First-principles data

YFe8Ga4 [I4/mmm]
functional: DFT-r2SCAN
B0: 119 GPa

Ti5CuSb3 [P63/mcm]
functional: DFT-r2SCAN
B0: 129 GPa